{"formula": "rutile TiO2 with 2 Ga for Ti and 2 interstitial H in 8 formula units", "case": "lowest arrangement found, stress-free, space group P1, the ideal rutile cell's axes a ≤ b", "xc": "GGA-PBEsol", "remark": "not checked against measurements", "unit-cell dimension a [angstrom]": 4.514, "b [angstrom]": 4.730, "cell parameter along the c axis [angstrom]": 2.945, "volume per f.u. [Å^3]": 31.42, "largest absolute difference between a cell angle and 90° [deg]": 1.7}
{"formula": "Zr₂Au₂In", "sg": "P4/mbm", "xc": "r²SCAN", "unit cell dimension a [angstrom]": 7.487, "unit-cell edge length c [angstrom]": 3.677}
{"formula": "zinc-doped ZrO₂ in the polar Pca2_1 phase, Zn on 3.12% of cation sites with compensating V_O on 1.56% of O sites", "case": "(001) film, 0% biaxial strain, one Zr₃₁ZnO₆₃ SQS", "xc": "r2SCAN+rVV10", "remark": "not checked against measurements", "a-axis length [angstrom]": 5.264, "lattice parameter b [angstrom]": 5.058, "unit-cell edge c [angstrom]": 5.095}
{"formula": "180° ferroelectric domain wall lying in the (21-30) plane of wurtzite Al₀.₇₀₄Sc₀.₂₉₆N", "case": "IDB* structure, kink-kink separation 2.5 cells, kink-mediated wall motion using the existing kinks, one random occupation of 216 sites", "xc": "r2SCAN+rVV10", "single-domain lattice parameter a [angstrom]": 3.234, "monodomain lattice parameter c [angstrom]": 5.038}